compound & space group & theory & computed minimum vertical gap between the valence and conduction bands [eV] \\
\hline
C$_6$H$_4$CoN$_4$O$_2$ & P2$_1$2$_1$2$_1$ & DFT-HSE06 & 3.80 \\